Calculated properties

At the LAK on r2SCAN geometries level, a Zn atom (bonded to 4 O; 3.55 Å from the defect) at an O vacancy (charge 0; the missing O was bonded to 2 In and 1 Ga; nearest metals In at 1.5 Å, In at 1.6 Å, Ga at 2.9 Å, Ga at 3.1 Å and In at 3.4 Å) in amorphous In-Ga-Zn oxide (In:Ga:Zn = 3:1:2) (remark: such values missed their lab check; a learned potential made the glass; it may ionize in a larger cell; includes a lasting rearrangement of the glass; the sign means little, as η is near 1) shows a nuclear quadrupole coupling constant C_Q of ⁶⁷Zn of -16.7 MHz. According to r2SCAN+rVV10, a surface Si atom (bonded to 4 O, and to N of the adsorbate; 1.5 Å below the adsorbate-free surface's top heavy atom) beside intact adsorbed aniline on dried a-SiO2 with strained, exposed Si atoms and 1.4 free OH groups per nm² (coverage 0.69 per nm²) (remark: one small patch, and a learned potential made the glass; the surface is metastable, as it has a lower form) has a shortest Si–O bond length of 1.68 Å, a d_max(Si–O) of 1.74 Å and a Si–N bond length to the adsorbate of 1.92 Å. According to TASK on r2SCAN geometries, SiGe (F-43m) with Al on 6.25% of the Ge sites (1.5×10²¹ cm⁻³) (ordered alloy, periodic array of neutral dopants, at the undoped r2SCAN lattice, no spin-orbit coupling) (remark: not checked against measurements) has a Fermi level position below the valence band maximum of the undoped host at the same hole concentration with a jellium background of 0.499 eV. According to r2SCAN+rVV10 on rescaled rev-vdW-DF2 geometries, Sn in place of one Ir atom 0.6 Å below the Si-terminated IrSi(011) surface (axes b < a < c, Sn relaxes off the site) (remark: the same calculation in rev-vdW-DF2 missed its lab check on pure metals; metastable, as the impurity lies lower away from the site) has a ΔE_sub for host + α-Sn(s) → Sn-substituted host + Ir(s) of 0.38 eV. At the r2SCAN+rVV10//rev-vdW-DF2 level, the reaction of adsorbed MoCl5 with adsorbed H to give adsorbed MoCl4 and HCl on the Si-terminated hexagonal MoSi2(10-11) surface (remark: this method puts whole depositions too far uphill; the surface itself rearranges) shows an energy change of the surface reaction, each species adsorbed on its own of 1.25 eV. At the ωB97X-D3(BJ) level, the gas-phase reaction Si(CH3)3(N(CH3)2) + Si(NH2)4 → Si(CH3)3(NH2) + Si(NH2)3(N(CH3)2) (second reactant: a molecular model of an amino group; surface modeled: silicon nitride) shows a new Si–N bond length in the first product of 1.73 Å, a Mayer bond order of the first product's new silicon–nitrogen bond of 1.15, a Hirshfeld partial charge on the Si atom of the first product of 0.41 e, a Si-N bond length in the second product (bond formed by the reaction) of 1.72 Å, a Si-N Mayer BO (bond formed, product 2) of 1.11 and a q_Hirshfeld(Si) in product 2 of 0.47 e. According to scalar-relativistic r2SCAN, a free pair of neutral krypton and technetium atoms (lowest electronic state found) has an E_HOMO at R = 0.7 Å of -4.93 eV, an E_HOMO at R = 0.8 Å of -5.24 eV, an E_HOMO at R = 0.9 Å of -5.09 eV, an E_HOMO at R = 1 Å of -4.58 eV, an E_HOMO at R = 1.1 Å of -4.87 eV and an E_HOMO at R = 1.2 Å of -4.55 eV. According to LC-ωPBE-D3(BJ)/SMD//B3LYP-D4, the aqueous cleavage of the Ge-Ge bond of Ge(GeH3)2F-GeH3 (a cluster model of germanium) by HF (3 further explicit waters, etchant at 1 mol/L, direct path with no adduct) (remark: this method missed its lab check; the change with temperature is unreliable; ωB97M-V's barriers for Ge and SiGe are far above those from measured etch rates) has a log10 of the reaction rate per bond in 1/s from the Eyring equation at 80 °C with 1 M etchant of -12.1. According to B3LYP-D4/C-PCM, the TS2 structure for aqueous-phase Si–O scission of Si(OSiH3)3-OH (a molecular model of SiO2) by the H2F3⁻ anion (3 further explicit waters, etchant at 1 mol/L, associative path; at this point: Si-O breaks) has a silicon–oxygen separation along the bond to the leaving group of 2.315 Å and an abs(ν_imag) of 122 cm⁻¹. According to optB88-vdW//rev-vdW-DF2, OSiO adsorbed on Si-terminated TaSi2(10-12) (remark: the same calculation in rev-vdW-DF2 missed its lab check) has a formation energy w.r.t. H2O(g) + SiH4(g) + H2(g) of -2.71 eV. At the r2SCAN level, an In atom (bonded to 5 O; 3.89 Å from the defect) at an O vacancy holding two H (charge +2; as one H on metal and a hydroxyl; the missing O was bonded to 2 In and 1 Zn; nearest metals In at 2.0 Å, In at 2.1 Å, Zn at 2.3 Å, In at 3.2 Å and Zn at 3.3 Å) in amorphous multicomponent oxide with In, Ga and Zn cations in a mole ratio of 5:1:3 (remark: such values missed their lab check, which had only other elements; a learned potential made the glass) shows a ¹¹⁵In NQCC (C_Q) of 153 MHz and an EFG asymmetry parameter η of 0.63. At the optB88-vdW//r2SCAN+rVV10 level, the reaction Ru(EtCp)2 → Ru(EtCp)* + EtCp* (Ru(EtCp)2 = bis(ethylcyclopentadienyl)ruthenium) on clean (110) facet of W (1.13 nm² cell) (remark: r2SCAN+rVV10 missed its lab check on barriers; a higher saddle may lie on the way; crowded by its periodic images) shows an E_TS relative to the separated reactants of -2.76 eV. According to ωB97X-D3(BJ), gaseous ScCl2(SMe)⁺ (doublet, cation of: dichloro(methanethiolato)scandium) has a Hirshfeld charge on Sc of 0.82 e, a per-atom Cl Hirshfeld charge of -0.13 e, a Hirshfeld charge on the methanethiolato ligand of 0.45 e, a Sc Hirshfeld spin population of 0.03, a Hirshfeld spin on each Cl of 0.01 and a Hirshfeld spin population on the methanethiolato ligand of 0.95. At the r2SCAN+rVV10 level, single Au atom on free-standing monolayer 1H-MoS2 with one S of the top layer substituted by O (remark: not checked against measurements) shows an energy barrier for penetration through the sheet from above, measured from the landing site of 5.74 eV and a crossing barrier from the lower face to the upper face, with the landed adatom as initial state of 5.81 eV. According to LAK, hexagonal Lu2Ni12P7 [P-6] (r2SCAN structure) has a ⟨v_F⟩ of 2.15 ×10⁵ m/s. At the PBEsol ΔSCF on r2SCAN+rVV10 geometries level, a surface O atom (bonded to H and Ti, and to Ti of the adsorbate; 0.3 Å above the adsorbate-free surface's top heavy atom) beside the adsorbed product of the step O-H* + O-Ti(NMe2)3* → (O)2Ti(NMe2)2* + HNMe2 (earlier: Ti(NMe2)4 binds at O-H and loses NMe2 as HNMe2) on hydroxylated anatase TiO2(001), with 4.7 terminal OH per nm² (coverage 0.78 per nm²) (remark: its lab check passed, but had no case like this; the real surface's full reconstruction is left out; the product may have lower forms) shows an O 1s core ionization energy (relative to the vacuum level of the surface with no adsorbate, calibrated using one experimental peak) of 537.33 eV and an O 1s core-level shift with respect to the substrate line of 1.65 eV.